DFT results

Crystal  Space group  System  Functional  Remark  Result
HfTiVN3  P3m1  under biaxial strain of +1.6% in the (11-20) plane  DFT (PBE)  doubtful  density of states N(E) averaged over approximately E_F ± 0.2 eV 0.533 states/eV per atom; elastic strain energy 8.164 meV per atom; direction-averaged in-plane stress σ_ip (positive for tension) 8.032 GPa
ordered Ge0.6Si0.4  R3m  -  DFT (PBE)  -  ΔE_f 0.02 eV per atom